compound  space group  system  method  remark  σ_ideal (uniaxial strain, first true-stress peak) [GPa]  nominal tensile strain at the stress maximum [%]
titanium monoaluminide  P4/mmm, no. 123  L1_0 structure, uniaxial strain normal to (001), lateral lattice fixed  RPBE  not checked against measurements; in r2SCAN an instability sets in before the peak  25.0  33